Q: What does PBEsol give for AlCuMoNi [No. 99]?
A: The formation enthalpy is -0.2 eV atom⁻¹.

Q: What does MACE-MPA-0 (machine-learned potential) give for AsC₂Fe₄Se [No. 187]?
A: The lowest zone-centre optic mode frequency (negative when imaginary) is 12.01 1/cm.

Q: What does PBEsol give for Mg5Hg2Se7 [R3m] (on the lattice of Cd5Hg2Se7)?
A: The harmonic mean of the directional hole effective masses is 0.194 mₑ.

Q: What does PBE0 give for F₆GeTe [No. 148]?
A: The computed minimum direct band gap is 2.893 eV.